| crystal | space group | case | method | remark | result |
|---|---|---|---|---|---|
| epsilon-TaN | P-62m, No. 189 | dilute Rh dopant | r²SCAN | it replaces Ta; with a chemical potential of -1.69 eV for the replaced atom | heat of solution from its element 2.40 eV |
| Ti3W | Fm-3m | dilute Zr solute | r²SCAN | it replaces W; with a chemical potential of -0.11 eV for the replaced atom | heat of solution from its element 0.24 eV |
| ZrPtGe | Pnma, No. 62 | dilute Ag dopant | r²SCAN | it replaces Pt; with a chemical potential of -1.44 eV for the replaced atom | heat of solution from its element 0.51 eV |
| Zr2Ga3 | Fdd2 | dilute Fe solute | r²SCAN | it replaces Ga; with a chemical potential of -0.53 eV for the replaced atom | heat of solution from its element 0.56 eV |
| Ti3AlN | Pm-3m | dilute O solute on N's site | r²SCAN | with a chemical potential of -4.07 eV for the replaced atom | heat of solution from its element -5.43 eV |
| Nb | - | dilute Ta dopant | r²SCAN | it replaces Nb | heat of solution from its element -0.01 eV; heat of solution at saturation 0.01 eV; change of volume 0.0 Å³ per solute atom; strongest binding with a neighbouring vacancy 0.01 eV |
| B1 NbC | - | dilute Ga dopant | r²SCAN | it replaces Nb; with a chemical potential of -1.29 eV for the replaced atom | heat of solution from its element 2.50 eV |
| Y5Si4 | Pnma, No. 62 | dilute As dopant | r²SCAN | it replaces Si; with a chemical potential of -1.37 eV for the replaced atom | heat of solution from its element -2.54 eV |
| DyTiGe | P4/nmm, No. 129 | dilute Ni dopant | r²SCAN | it replaces Ge; with a chemical potential of -2.39 eV for the replaced atom | heat of solution from its element -0.24 eV |
| Mn3Al9Si | P6_3/mmc, No. 194 | dilute Mg dopant | r²SCAN | it replaces Al; with a chemical potential of -0.12 eV for the replaced atom | heat of solution from its element 0.22 eV |
| NiB | Cmcm, No. 63 | dilute Zn dopant | r²SCAN | it replaces Ni; with a chemical potential of -0.49 eV for the replaced atom | heat of solution from its element 1.67 eV |
| WC-type MoN | P-6m2, No. 187 | dilute Sn dopant | r²SCAN | it replaces Mo; with a chemical potential of 0.0 eV for the replaced atom | heat of solution from its element 3.45 eV |
| BaIn4 | I4/mmm, No. 139 | dilute Al dopant | r²SCAN | it replaces In; with a chemical potential of -0.3 eV for the replaced atom | heat of solution from its element 0.02 eV |
| CuAl2-type Fe2B | - | dilute As dopant | r²SCAN | it replaces B; with a chemical potential of -0.73 eV for the replaced atom | heat of solution from its element 1.62 eV |
| TiN | - | dilute F replacing N (F_N) | r²SCAN | with a chemical potential of -2.92 eV for the replaced atom | heat of solution from its element -3.40 eV |
| MgNi3B2 | P6_422, No. 181 | dilute C replacing B (C_B) | r²SCAN | with a chemical potential of -0.82 eV for the replaced atom | heat of solution from its element 0.86 eV |